DFT results

## Sr2BiSbO6 [C2/m]
r²SCAN+D4 results
reciprocal of the direction-averaged inverse hole effective mass: 1.004 m_0
highest phonon frequency at q = 0 for the cell used in the calculation: 688.5 cm-1

## Sr2AlAsO6 [Fm-3m]
PBEsol results
remark: doubtful
reciprocal of the direction-averaged inverse hole effective mass: 0.926 m_0

## Zn4Hf3SnO12 [P-1]
r2SCAN results
remark: doubtful
reciprocal of the direction-averaged inverse hole effective mass: 1.029 m_0

## ScSiTe3 [P-31m]
r²SCAN+D3(BJ) results
reciprocal of the direction-averaged inverse hole effective mass: 0.302 m_0

## NaZnTeH [R-3m]
optB86b-vdW results
reciprocal of the direction-averaged inverse hole effective mass: 1.000 m_0

## AgZn2AlSe4 [I-42m]
LDA results
reciprocal of the direction-averaged inverse hole effective mass: 0.248 m_0

## PbCd2Se2S [Cm]
rev-vdW-DF2 results
remark: doubtful
reciprocal of the direction-averaged inverse hole effective mass: 0.934 m_0

## In2Ga4SbP5 [Cm]
AK13 results
reciprocal of the direction-averaged inverse hole effective mass: 0.310 m_0

## NaBiHf2O6 [R3]
r²SCAN+D3(BJ)-ATM results
reciprocal of the direction-averaged inverse hole effective mass: 2.890 m_0

## Cs3K3TeS2Se3 [R3]
r2SCAN results
reciprocal of the direction-averaged inverse hole effective mass: 3.212 m_0
highest phonon frequency at q = 0 for the cell used in the calculation: 369.2 cm-1

## Al2TeSBr2 [P-1]
LDA results
reciprocal of the direction-averaged inverse hole effective mass: 1.066 m_0

## KInS2 [P3m1]
AM05 results
reciprocal of the direction-averaged inverse hole effective mass: 0.908 m_0

## BeMg3STe3 [R3m]
PBEsol results
reciprocal of the direction-averaged inverse hole effective mass: 0.522 m_0
G_Hill: 16.97 GPa
Hill Young's modulus E_H: 45.29 GPa
C11: 72.66 GPa
C12: 38.02 GPa

## Rb2CaMgBi2 [P-4m2]
LDA results
reciprocal of the direction-averaged inverse hole effective mass: 0.668 m_0

## Cs2TeCl4Br2 [I4/mmm]
LDA results
reciprocal of the direction-averaged inverse hole effective mass: 1.569 m_0

## SrLiBi [P6_3/mmc]
LDA results
reciprocal of the direction-averaged inverse hole effective mass: 0.108 m_0

## Li4OI2 [I4/mmm]
MS-PBEl results
remark: doubtful: it relaxed to a cell whose proportions differ from the given one's by over 8%
reciprocal of the direction-averaged inverse hole effective mass: 1.691 m_0

## KGaGeSeS3 [P1]
r2SCAN results
reciprocal of the direction-averaged inverse hole effective mass: 1.943 m_0
highest phonon frequency at q = 0 for the cell used in the calculation: 387.4 cm-1
ΔH_mix relative to KGaGeS4 (I-4) and KGaGeSe4 (I-4): 2.851 meV per atom

## Zr4Rh4Bi3Sb [P-43m]
optB88-vdW results
reciprocal of the direction-averaged inverse hole effective mass: 0.375 m_0
ΔH_mix relative to ZrRhSb (F-43m) and ZrRhBi (F-43m): 1.628 meV per atom

## Pb4F4I3Br [I4mm]
r²SCAN+rVV10 results
reciprocal of the direction-averaged inverse hole effective mass: 0.804 m_0

## Zr2HgI2Br2 [C2/m]
PBEsol results
reciprocal of the direction-averaged inverse hole effective mass: 0.958 m_0
G_Hill: 8.86 GPa
Hill Young's modulus E_H: 22.20 GPa
Poisson's ratio (Voigt–Reuss–Hill average): 0.252
polycrystalline longitudinal sound velocity: 2.107 km s⁻¹

## BeCu2Br4 [I-42m]
r2SCAN results
reciprocal of the direction-averaged inverse hole effective mass: 1.355 m_0

## SrAg2Te2 [P-3m1]
WC results
reciprocal of the direction-averaged inverse hole effective mass: 0.179 m_0

## Al5P2As3 [C2]
r2SCAN results
reciprocal of the direction-averaged inverse hole effective mass: 0.309 m_0